DFT results

r²SCAN predicts that ScCo2RhB (P4/mmm) has a mean Bader charge on scandium atoms of 1.63 e, a mean Bader charge on cobalt atoms of -0.20 e, a mean Bader charge on rhodium atoms of -0.85 e and a mean Bader charge on boron atoms of -0.38 e.

r²SCAN+rVV10 predicts that Cs2CeI6 (No. 225) has a mean Bader charge on cesium atoms of 0.85 e, a mean Bader charge on cerium atoms of 1.84 e and a mean Bader charge on iodine atoms of -0.59 e.

r²SCAN gives hexagonal BaVSe3 (P63/mmc) a mean Bader charge on barium atoms of 1.53 e, a mean Bader charge on vanadium atoms of 1.42 e and a mean Bader charge on selenium atoms of -0.98 e.

r²SCAN predicts that TiIr2Zn (No. 225) has a mean Bader charge on titanium atoms of 1.62 e, a mean Bader charge on iridium atoms of -1.07 e and a mean Bader charge on zinc atoms of 0.52 e.